Within transition-state theory on r2SCAN+rVV10, the reaction O-H* + Hf(NMe2)4 → O-Hf(NMe2)3* + HNMe2 (Hf(NMe2)4 = tetrakis(dimethylamido)hafnium) at a full inhibitor layer of dichlorodimethylsilane (bound by SiMe2Cl2 + H* → SiC2H6Cl* + HCl; 3.3 per nm²), less one molecule per cell, on OH-terminated amorphous HfO₂ (6.7 OH nm⁻²) (A = 1.19 nm², P = 10 Pa) (remark: not checked against measurements; one patch of a glass that a learned potential made; the top may be a constrained point on the way into the layer; with estimated vibrations) is found to have a k_B T² d ln k/dT for the reaction from the adsorbed state at 250 °C of 0.32 eV, a log10 of the first-order pre-exponential factor for reaction of the adsorbed species in s⁻¹ at 250 °C of 8.7, a log10(k/s⁻¹) from the adsorbed state at 250 °C of 5.6, a decadic logarithm of the reverse reaction rate constant, k in s⁻¹, at 250 °C of 7.2 and a log10 of the reaction probability per impingement at T = 250 °C of -7.3.

Within rev-vdW-DF2//r2SCAN+rVV10, the reaction Ru(Et-chd)* + H2 → RuH(Et-chd·H)* on amorphous Ta2O5 with 4.7 OH per nm², carrying the product of Ru(PhEt)(Et-chd) → RuC8H12* + C8H10* (and then C8H10 leaves to the gas) (surface cell area 1.27 nm²) (remark: not checked against measurements; one patch of a glass that a learned potential made; the path runs on past a lower product; the precursor's own reaction is doubtful; the slab has a lower form) is found to have a ΔE_r for forming the adsorbed products from the non-interacting reactants of 0.56 eV.

The reaction Al(iBu)3 → Al(iBu)2* + iBu* (Al(iBu)3 = triisobutylaluminium) at a full inhibitor layer of (dimethylamino)trimethylsilane (bound by SiMe3(NMe2) → SiC5H14N* + ½ H2; 2.0 per nm²), less one molecule per cell, on bare Mo(110) surface (A = 1.54 nm², P = 10 Pa) was studied in transition-state theory on r2SCAN+rVV10 (remark: not checked against measurements; with estimated vibrations), where its log10 of the net rate per site in s⁻¹ at 150 °C, for this reaction in the absence of competing ones equals 4.2, its log10 of the net rate per site in s⁻¹ at 250 °C, for this reaction in the absence of competing ones equals 4.1 and its log10 of the net rate per site in s⁻¹ at 350 °C, for this reaction in the absence of competing ones equals 3.9.

HfCl4 adsorbed on a full inhibitor layer of (dimethylamino)trimethylsilane (bound by SiMe3(NMe2) + H* → SiC3H9* + C2H7N; 2.5 per nm²), less one molecule per cell, on α-cristobalite SiO2(101) with 4.9 single silanols per nm² (1.63 nm² cell, gas at 10 Pa) was studied in transition-state theory on ωB97M-V//r2SCAN+rVV10 (remark: not checked against measurements; with estimated vibrations), where its log10 of the fractional coverage of physisorbed or chemisorbed intact molecules in equilibrium with the gas at 250 °C, not counting reactions equals -2.2.

Within r2SCAN+rVV10, the reaction MoOCl4 → MoOCl3* + Cl* at a full inhibitor layer of butanethiol (bound by BuSH → C4H9S* + ½ H2; 6.1 per nm²), less one molecule per cell, on bare W(110) (1.48 nm² cell) (remark: not checked against measurements; from a constrained structure, not a true saddle; other bonds change too; the inhibitors move aside, over an unknown barrier; the reference layer relaxed to a lower form) is found to have a saddle-point energy relative to the isolated reactants of -4.07 eV and an activation energy from the adsorbed state of 0.22 eV.

Within transition-state theory on optB88-vdW//r2SCAN+rVV10, the reaction [C6H9]* + RuO4 → [C6H9]O2RuO2* at a full inhibitor layer of 1-hexyne (bound by BuCCH → C6H9* + ½ H2; 5.6 per nm²) on bare TiN(100) (1.78 nm² cell, gas at 10 Pa) (remark: not checked against measurements; from a constrained structure, not a true saddle; its electronic state is in doubt; other bonds change too; the adsorbed precursor is ionized, so this holds only at about one per cell; the rate leaves out the wait in a deeper state, so may be far too fast; the top may be a constrained point on the way into the layer; with estimated vibrations) is found to have a k_B T² d ln k/dT for the reaction from the adsorbed state at 250 °C of 0.32 eV and a log10(k/s⁻¹) from the adsorbed state at 250 °C of 8.9.

Within RPBE//r2SCAN+rVV10, the reaction Hf(OiPr)4 → C12H27HfO4* + H* (by C-H scission; Hf(OiPr)4 = tetraisopropoxohafnium) on bare Co(0001) surface (surface cell area 1.47 nm²) (remark: r2SCAN+rVV10 missed its lab check on barriers) is found to have an activation energy from the adsorbed state of 1.00 eV and a saddle-point energy relative to the isolated reactants of 2.13 eV.

The reaction Ru(C5H5)(CO)2* + H2 → RuH(CO)2* + CpH on amorphous WO3 with 4.1 OH per nm² (a model of tungsten's native oxide), carrying the product of O-H* + RuCpEt(CO)2 → O-Ru(C5H5)(CO)2* + C2H6 (surface cell area 1.46 nm²) was studied in ωB97M-V//r2SCAN+rVV10 (remark: not checked against measurements; a lower path may exist; one patch of a glass that a learned potential made; the precursor's own reaction is doubtful), where its activation energy from the adsorbed state equals 1.72 eV and its saddle-point energy relative to the isolated reactants equals 1.61 eV.

The reaction MoH2(C5H5)* + H2 → MoH3* + CpH on amorphous Al2O3 with 7.2 OH per nm², carrying the product of O-H* + MoCp2H2 → O-MoH2(C5H5)* + CpH (A = 1.11 nm², P = 10 Pa) was studied in transition-state theory on ωB97M-V//r2SCAN+rVV10 (remark: not checked against measurements; one patch of a glass that a learned potential made; the slab has a lower form), where its E_A (Arrhenius) for volatile product desorption at 250 °C equals 2.25 eV and its log10 k_des (k_des in s⁻¹) for the gaseous product at 250 °C equals -3.0.

Within transition-state theory on optB88-vdW//r2SCAN+rVV10, trihydrido(trimethylamine)aluminium adsorbed on a full inhibitor layer of butanethiol (bound by BuSH → C4H9S* + ½ H2; 5.7 per nm²), less one molecule per cell, on bare Ru(0001) surface (A = 1.57 nm², P = 10 Pa) (remark: not checked against measurements; with estimated vibrations) is found to have a log10 of the fractional coverage of physisorbed or chemisorbed intact molecules in equilibrium with the gas at 250 °C, not counting reactions of -7.0.

Within transition-state theory on r2SCAN+rVV10, the reaction Mo(NMe2)3* + H2 → MoH(NMe2)2* + HNMe2 on Si(100)-(2×1), with one H on each dimer atom, carrying the product of Si-H* + Mo(NMe2)4 → Si-Mo(NMe2)3* + HNMe2 (A = 1.18 nm², P = 10 Pa) (remark: not checked against measurements; a lower path may exist; the precursor's own reaction is doubtful) is found to have a log10 of the net rate per site in s⁻¹ at 150 °C, for this reaction in the absence of competing ones of -7.5, a log10 of the net rate per site in s⁻¹ at 250 °C, for this reaction in the absence of competing ones of -5.5, a log10 of the net rate per site in s⁻¹ at 350 °C, for this reaction in the absence of competing ones of -4.2 and a log10 of the net rate per site in s⁻¹ at 450 °C, for this reaction in the absence of competing ones of -3.2.

The reaction MoO2(acac)* + H2 → MoHO(OH)(acac)* on amorphous Si3N4 with 4.3 NH2 and 4.3 NH per nm², carrying the product of N-H* + MoO2(acac)2 → N-MoO2(acac)* + Hacac (surface cell area 2.33 nm²) was studied in r2SCAN+rVV10 (remark: its edge-sharing tetrahedra may be unusually reactive; one patch of a glass that a learned potential made; the precursor's own reaction is doubtful; the reference surface relaxed to a lower form; the slab has a lower form), where its bond distance of the new H-O bond in the final state equals 0.96 angstrom and its bond distance of the new Mo-H bond in the final state equals 1.72 angstrom.